{"compound": "Sc4HfSiO4(AsO4)4", "space_group": "I41/a", "system": "(310) face", "method": "r2SCAN", "surface energy γ [J/m^2]": 1.02}
{"compound": "Tl3CdBr2Cl3", "space_group": "C2/m", "system": "(113) face", "method": "r²SCAN+rVV10", "surface energy γ [J/m^2]": 0.26}
{"compound": "Ti3Ga", "space_group": "I4/mmm", "system": "(100) face", "method": "r2SCAN", "surface energy γ [J/m^2]": 1.94}
{"compound": "Sr2RhH6", "space_group": "Fm-3m", "system": "(210) face", "method": "r2SCAN", "surface energy γ [J/m^2]": 0.70}
{"compound": "WTeS", "space_group": "P63mc", "system": "(11-28) face", "method": "r2SCAN", "surface energy γ [J/m^2]": 0.68}
{"compound": "Na7Mg8CdOF23", "space_group": "Pm", "system": "(010) surface", "method": "r2SCAN", "surface energy γ [J/m^2]": 0.65}
{"compound": "Tl2TiF6", "space_group": "P-3m1", "system": "(10-11) face", "method": "r²SCAN+U+rVV10", "surface energy γ [J/m^2]": 0.28}
{"compound": "Tm2InSi2", "space_group": "P4/mbm", "system": "(110) face", "method": "r2SCAN", "surface energy γ [J/m^2]": 1.05}
{"compound": "Be4TeSe3", "space_group": "P3m1", "system": "(10-11) surface", "method": "r²SCAN+rVV10", "remark": "may be polar", "surface energy γ [J/m^2]": 0.63}
{"compound": "BeGa2SiN4", "space_group": "Pc", "system": "(100) surface", "method": "r2SCAN", "remark": "may be polar", "surface energy γ [J/m^2]": 2.55}
{"compound": "NaHfTi2N4", "space_group": "P3m1", "system": "(0001) surface", "method": "r2SCAN", "surface energy γ [J/m^2]": 0.91}
{"compound": "YRh2", "space_group": "P63/mmc", "system": "(11-20) face", "method": "r2SCAN", "surface energy γ [J/m^2]": 1.89}
{"compound": "Mg5Sb4O15", "space_group": "P1", "system": "(1-11) face", "method": "r2SCAN", "remark": "may be polar", "surface energy γ [J/m^2]": 1.49}
{"compound": "Sr3Bi2O", "space_group": "Cmcm", "system": "(021) face", "method": "r²SCAN+rVV10", "remark": "perhaps lowered by a distortion", "surface energy γ [J/m^2]": 0.69}
{"compound": "Mo2RuB2", "space_group": "P4/mbm", "system": "(201) face", "method": "r2SCAN", "surface energy γ [J/m^2]": 2.62}
{"compound": "Ti4AlO2", "space_group": "P63/mmc", "system": "(10-10) face", "method": "r2SCAN", "surface energy γ [J/m^2]": 1.82}
{"compound": "SrZr2N3", "space_group": "P63mc", "system": "(10-10) face", "method": "r2SCAN", "surface energy γ [J/m^2]": 1.36}
{"compound": "Sr6Mg2Sb2Te5", "space_group": "P-3m1", "system": "(01-14) face", "method": "r²SCAN+rVV10", "remark": "perhaps lowered by a distortion", "surface energy γ [J/m^2]": 0.70}
{"compound": "Ag5Pb3Zn8In(AsO4)12", "space_group": "C2", "system": "(010) face", "method": "r2SCAN", "remark": "may be polar", "surface energy γ [J/m^2]": 0.71}
{"compound": "BaSr2BiBr3", "space_group": "P4/mmm", "system": "(001) surface", "method": "r2SCAN", "surface energy γ [J/m^2]": 0.20}
{"compound": "NiAs-type PtBi", "space_group": "P63/mmc", "system": "(10-10) surface", "method": "r²SCAN+rVV10", "surface energy γ [J/m^2]": 0.87}
{"compound": "LiCd2AlTe4", "space_group": "I-4", "system": "(110) face", "method": "r2SCAN", "surface energy γ [J/m^2]": 0.38}
{"compound": "Cs7Zn12GaSe16", "space_group": "P1", "system": "(1-10) face", "method": "r²SCAN+rVV10", "surface energy γ [J/m^2]": 0.42}
{"compound": "Ni4GeSi", "space_group": "Pmn21", "system": "(103) face, ISPIN = 1", "method": "r2SCAN", "surface energy γ [J/m^2]": 1.69}
{"compound": "ScPd2Sb", "space_group": "Fm-3m", "system": "(111) face", "method": "r2SCAN", "surface energy γ [J/m^2]": 1.07}
{"compound": "GaF3", "space_group": "R-3c", "system": "(10-10) surface", "method": "r²SCAN+rVV10", "surface energy γ [J/m^2]": 1.05}
{"compound": "Sc2RuAl3", "space_group": "P63/mmc", "system": "(10-10) face", "method": "r2SCAN", "surface energy γ [J/m^2]": 1.49}
{"compound": "Ta3Ga2N", "space_group": "P4132", "system": "(221) face", "method": "r2SCAN", "surface energy γ [J/m^2]": 1.97}
{"compound": "Bi3SeBr7", "space_group": "P3m1", "system": "(11-20) surface", "method": "r2SCAN", "surface energy γ [J/m^2]": 0.22}
{"compound": "Ti2BN", "space_group": "P21/m", "system": "(20-3) face", "method": "r2SCAN", "surface energy γ [J/m^2]": 2.23}
{"compound": "CeZnAsN", "space_group": "P4/nmm", "system": "(101) surface", "method": "r²SCAN+rVV10", "surface energy γ [J/m^2]": 1.12}
{"compound": "Zr2OsIrSb2", "space_group": "P-4m2", "system": "(112) face", "method": "r2SCAN", "surface energy γ [J/m^2]": 1.62}